At the transition-state theory on HSE06-D3(BJ)//r2SCAN+rVV10 level, the etch step (*Si)2(*SiH)SiH + H2O(g) + H2O(g) → (*Si)2SiH(OH) + *SiH2 + H2O(g) (H2O breaking the Si-Si dimer bond, with a second H2O as the proton's relay) on (2×1)-reconstructed Si(100) carrying one H on every dimer atom (1.18 nm² surface cell) (remark: r2SCAN+rVV10 missed its lab check on barriers) shows a log10(k/s⁻¹) from the adsorbed state at 25 °C of -8.9, a log10(k/s⁻¹) from the adsorbed state at 250 °C of -0.6 and a log10(k/s⁻¹) from the adsorbed state at 600 °C of 3.7.